First-principles data

Formula	Symmetry	Theory	Calculated band gap [eV]
cubic Co₄Cu₅Si₃	P4̄3m	rev-vdW-DF2	0.0